{"formula": "B19 TiPt", "case": "Zr dopant on a Ti site, doped with 25% zirconium", "xc": "LDA", "density of electronic states g(E) within roughly 0.4 eV on either side of the Fermi level [states/eV per atom]": 0.993}
{"formula": "AuBiTe", "sg": "P213", "xc": "HSE12s", "density of electronic states g(E) within roughly 0.4 eV on either side of the Fermi level [states/eV per atom]": 0.397}
{"formula": "Sc12ZrIn3", "sg": "P4/mmm, tetragonal", "case": "Sn dopant on an In site (site 2 of 2), substitution level 1/6", "xc": "HSE06", "density of electronic states g(E) within roughly 0.4 eV on either side of the Fermi level [states/eV per atom]": 1.053}
{"formula": "3R-NbSe2", "sg": "R3m", "xc": "r2SCAN+D3(BJ)", "density of electronic states g(E) within roughly 0.4 eV on either side of the Fermi level [states/eV per atom]": 0.711}
{"formula": "Hf5Fe2Au", "sg": "I4/mcm, tetragonal", "xc": "r2SCAN+SOC", "density of electronic states g(E) within roughly 0.4 eV on either side of the Fermi level [states/eV per atom]": 0.803}
{"formula": "Sr2RuGa", "sg": "R3m, rhombohedral", "case": "Al dopant on a Ga site, doped with 25% aluminum", "xc": "PBEsol", "density of electronic states g(E) within roughly 0.4 eV on either side of the Fermi level [states/eV per atom]": 0.683}
{"formula": "BaCaRu3O10", "sg": "Cm", "xc": "r2SCAN", "remark": "doubtful", "density of electronic states g(E) within roughly 0.4 eV on either side of the Fermi level [states/eV per atom]": 0.297, "spin polarization near the Fermi level [%]": 16.63, "highest spin moment of any atom [μB]": 1.087}
{"formula": "Pd5InSe", "sg": "P4/mmm, tetragonal", "case": "Br dopant on a Se site, substitution level 1/4", "xc": "HSEsol", "density of electronic states g(E) within roughly 0.4 eV on either side of the Fermi level [states/eV per atom]": 0.336}
{"formula": "YNi3AuB", "sg": "P-31m, trigonal", "case": "C dopant on a B site, substitution level 1/6", "xc": "optB88-vdW", "density of electronic states g(E) within roughly 0.4 eV on either side of the Fermi level [states/eV per atom]": 0.469}
{"formula": "Zr3O", "sg": "P6322", "case": "Se substituting for O, 1 in 6", "xc": "vdW-DF2", "density of electronic states g(E) within roughly 0.4 eV on either side of the Fermi level [states/eV per atom]": 0.783}
{"formula": "Be17Hf2", "sg": "R-3m, rhombohedral", "xc": "HSE06", "density of electronic states g(E) within roughly 0.4 eV on either side of the Fermi level [states/eV per atom]": 0.133}
{"formula": "PtPd3Te8", "sg": "P-3m1, trigonal", "xc": "HSE12", "density of electronic states g(E) within roughly 0.4 eV on either side of the Fermi level [states/eV per atom]": 0.330}